Calculated properties

crystal	case	functional	remark	¹⁷O C_Q [MHz]
amorphous InGaZnO$_4$ quenched at 270 K/ps	O atom (bonded to 3 In and 1 Zn at 1.94 to 2.33 Å), defect-free, melt-quenched sample 5	LAK on r²SCAN geometries	such values missed their lab check; a learned potential made the glass	1.88